* amorphous Al2O3 with 7.2 OH/nm², reaction O-H* + HBpin → O-B(pin)* + H2 (HBpin = pinacolborane), 1.11 nm² cell, gas at 10 Pa: transition-state theory on ωB97M-V//r²SCAN+rVV10 (remark: r2SCAN+rVV10 missed its lab check on sticking probabilities; a higher saddle may lie on the way; one patch of a glass that a learned potential made; other bonds change too; the slab has a lower form) log10 kr (reverse reaction, kr in s⁻¹) at 250 °C -4.4, log10 of the reaction probability per surface collision at 250 °C -2.9
* W (110), bare, reaction HfCp2Me2 → C12H15Hf* + H* (by C-H scission; HfCp2Me2 = bis(cyclopentadienyl)dimethylhafnium), 1.13 nm² cell, gas at 10 Pa: transition-state theory on r²SCAN+rVV10 (remark: this method missed its lab check on sticking probabilities; a higher saddle may lie on the way; a lower path may exist; other bonds change too; with estimated vibrations) log10 kr (reverse reaction, kr in s⁻¹) at 250 °C -18.4
* Cu (111), bare, reaction HexSH → C6H13S* + H* (by S-H scission; HexSH = hexanethiol), 0.88 nm² cell, gas at 10 Pa: transition-state theory on optB88-vdW//r²SCAN+rVV10 (remark: r2SCAN+rVV10 missed its lab check on sticking probabilities) log10 kr (reverse reaction, kr in s⁻¹) at 250 °C 4.6, log10 of the reaction probability per surface collision at 250 °C 0.0
* bare TiN(100), reaction Mo(C6H6)2 → C12H11Mo* + H* (by C-H scission, on the surface's metal atoms), 1.16 nm² cell, gas at 10 Pa: transition-state theory on rev-vdW-DF2//r²SCAN+rVV10 (remark: this method missed its lab check on sticking probabilities; a structure isn't fully relaxed) log10 kr (reverse reaction, kr in s⁻¹) at 250 °C -12.2, log10 of the reaction probability per surface collision at 250 °C -8.0
* Cl-terminated Si(100)-(2×1), one Cl per surface dimer atom, reaction HfCl4 → HfCl4 (which only trades Cl with the surface, and is left with no bond to it), 1.18 nm² cell, gas at 10 Pa: transition-state theory on r²SCAN+rVV10 (remark: this method missed its lab check on sticking probabilities; a product has no bond to the surface, and might desorb) log10 kr (reverse reaction, kr in s⁻¹) at 250 °C 3.3
* amorphous HfO2 with 6.7 OH/nm², reaction [C4H4N]* + HfCl4 → Cl* + [C4H4N]HfCl3 at a full inhibitor layer of pyrrole (bound by pyrrole + OH* → C4H4N* + H2O; 3.3 per nm²), less one molecule per cell,, 1.19 nm² cell, gas at 10 Pa: transition-state theory on r²SCAN+rVV10 (remark: not checked against measurements; from a constrained structure, not a true saddle; in the adsorbed product the ligand only bridges to the surface; one patch of a glass that a learned potential made; the products lie above the transition state; with estimated vibrations) log10 kr (reverse reaction, kr in s⁻¹) at 250 °C 11.1
* amorphous Si3N4 with 4.3 NH2 and 4.3 NH per nm², reaction N-H* + Ru(tmm)(CO)3 → N-Ru(CO)3(tmm·H)* (Ru(tmm)(CO)3 = tricarbonyl(trimethylenemethane)ruthenium) at a full inhibitor layer of butylamine (bound by BuNH2 → C4H11N*; 1.7 per nm²), 1.16 nm² cell, gas at 10 Pa: transition-state theory on ωB97M-V//r²SCAN+rVV10 (remark: not checked against measurements; a higher saddle may lie on the way; an unconfirmed saddle; its edge-sharing tetrahedra may be unusually reactive; one patch of a glass that a learned potential made; other bonds change too; the slab has a lower form; with estimated vibrations) log10 kr (reverse reaction, kr in s⁻¹) at 250 °C -2.4
* Co (0001), bare, reaction Hf(NMe2)4 → C8H23HfN4* + H* (by C-H scission; Hf(NMe2)4 = tetrakis(dimethylamido)hafnium) at a full inhibitor layer of acetic acid (bound by AcOH → C2H3O2* + ½ H2; 6.8 per nm²), 1.47 nm² cell, gas at 10 Pa: transition-state theory on optB88-vdW//r²SCAN+rVV10 (remark: not checked against measurements; a product has no bond to the surface, and might desorb; the inhibitors move aside, over an unknown barrier; with estimated vibrations) log10 kr (reverse reaction, kr in s⁻¹) at 250 °C 4.0
* bare Mo(110), reaction Hf(NMe2)4 → C8H23HfN4* + H* (by C-H scission; Hf(NMe2)4 = tetrakis(dimethylamido)hafnium) at a full inhibitor layer of butanal (bound by butanal → C4H7O* + ½ H2; 5.9 per nm²), 1.54 nm² cell, gas at 10 Pa: transition-state theory on r²SCAN+rVV10 (remark: not checked against measurements; a higher saddle may lie on the way; a product has no bond to the surface, and might desorb; with estimated vibrations) log10 kr (reverse reaction, kr in s⁻¹) at 250 °C -5.3
* Ru (0001), bare, reaction Hf(NMe2)4 → C8H23HfN4* + H* (by C-H scission; Hf(NMe2)4 = tetrakis(dimethylamido)hafnium) at a full inhibitor layer of ethanethiol (bound by EtSH → C2H5S* + ½ H2; 6.3 per nm²), less one molecule per cell,, 1.57 nm² cell, gas at 10 Pa: transition-state theory on optB88-vdW//r²SCAN+rVV10 (remark: not checked against measurements; a product has no bond to the surface, and might desorb; with estimated vibrations) log10 kr (reverse reaction, kr in s⁻¹) at 250 °C 6.1
* amorphous SiO2 with 4.1 OH/nm², reaction O-H* + Al(iBu)3 → O-Al(iBu)2* + isobutane (Al(iBu)3 = triisobutylaluminium), 1.45 nm² cell, gas at 10 Pa: transition-state theory on HSE06-D3(BJ)//r²SCAN+rVV10 (remark: r2SCAN+rVV10 missed its lab check on sticking probabilities; one patch of a glass that a learned potential made; the reference surface relaxed to a lower form; the slab has a lower form) log10 kr (reverse reaction, kr in s⁻¹) at 250 °C -5.6, log10 of the reaction probability per surface collision at 250 °C 0.0
* clean C54-TiSi2(001), reaction MoO2Cl2 → MoOCl2* + O* at a full inhibitor layer of pyridine (bound by pyridine → C5H4N* + H*; 3.8 per nm²), 1.57 nm² cell, gas at 10 Pa: transition-state theory on optB88-vdW//r²SCAN+rVV10 (remark: not checked against measurements; a lower path may exist; from a constrained structure, not a true saddle; the rate leaves out the wait in a deeper state, so may be far too fast; the slab has a lower form; the top may be a constrained point on the way into the layer; with estimated vibrations) log10 kr (reverse reaction, kr in s⁻¹) at 400 °C 6.2